Simulation summary

r²SCAN predicts that CeSbTe in P4/nmm (remark: doubtful: the cell isn't fully relaxed) has a formation enthalpy of -1.34 eV atom⁻¹.

HSE06 gives Zr8Ga2BC in No. 89 (remark: doubtful: it includes the strain energy of another functional's geometry) a formation enthalpy of -0.38 eV atom⁻¹.

SevenNet-0 (machine-learned potential) predicts that CsTiTe2 in No. 15 has a formation enthalpy of -0.97 eV atom⁻¹.

PBEsol gives NbMo2Al8 in No. 12 a formation enthalpy of -0.33 eV atom⁻¹.

r²SCAN predicts that SrLuF5 in No. 15 has a formation enthalpy of -4.37 eV atom⁻¹.

PBEsol predicts that Ir2In5 in No. 15 has a formation enthalpy of -0.16 eV atom⁻¹.

HSE06 predicts that Mg2ZnBN3 in No. 194 has a formation enthalpy of -0.74 eV atom⁻¹.

r²SCAN+SOC gives Li3Ag2Cu in No. 38 (remark: doubtful: it includes the strain energy of another functional's geometry) a formation enthalpy of -0.06 eV atom⁻¹.

PET-OMat-S (machine-learned potential) gives ordered Rb0.5Li0.5Br in No. 129 a formation enthalpy of -1.76 eV atom⁻¹.

LDA gives TaNbSn in No. 107 (remark: doubtful: it includes the strain energy of another functional's geometry) a formation enthalpy of -0.12 eV atom⁻¹.

PBEsol predicts that Y3PtAu2In3 in No. 189 has a formation enthalpy of -0.90 eV atom⁻¹.

SCAN predicts that Li2PdI6 in No. 162 (remark: doubtful: it includes the strain energy of another functional's geometry) has a formation enthalpy of -0.87 eV atom⁻¹.

LDA gives In3Al2Sb5 in I-4m2 (remark: doubtful: it includes the strain energy of another functional's geometry) a formation enthalpy of -0.13 eV atom⁻¹.

SCAN predicts that Y2Sc2In2O in No. 139 (remark: doubtful: it includes the strain energy of another functional's geometry) has a formation enthalpy of -1.46 eV atom⁻¹.

N12 gives Ru6TaMo5Ni4 in No. 42 (remark: doubtful: it includes the strain energy of another functional's geometry) a formation enthalpy of 0.04 eV atom⁻¹.

r²SCAN predicts that LaNi2Pt2Ga6 in No. 38 has a formation enthalpy of -0.66 eV atom⁻¹.

rev-vdW-DF2 predicts that PtPdSeS3 in Cm has a formation enthalpy of -0.35 eV atom⁻¹.

r²SCAN predicts that Fe5Ag4Ni in Pmmm (remark: doubtful: it includes the strain energy of another functional's geometry) has a formation enthalpy of 0.34 eV atom⁻¹.

vdW-DF3-opt1 gives ordered ZnS0.1Te0.9 in No. 8 (remark: doubtful: it includes the strain energy of another functional's geometry) a formation enthalpy of -0.42 eV atom⁻¹.

r²SCAN-L gives TaWMoSe6 in Cm (remark: doubtful: it includes the strain energy of another functional's geometry) a formation enthalpy of -0.71 eV atom⁻¹.

PBEsol predicts that MoPt3Ni3 in P63/m has a formation enthalpy of -0.13 eV atom⁻¹.

TM gives BaNiGa2 in No. 63 (remark: doubtful: it includes the strain energy of another functional's geometry) a formation enthalpy of -0.44 eV atom⁻¹.

PBEsol gives BaSr3Bi2S in No. 107 a formation enthalpy of -1.26 eV atom⁻¹.

AM05 predicts that Sr4ZnCdO6 in No. 12 (remark: doubtful: it includes the strain energy of another functional's geometry) has a formation enthalpy of -2.11 eV atom⁻¹.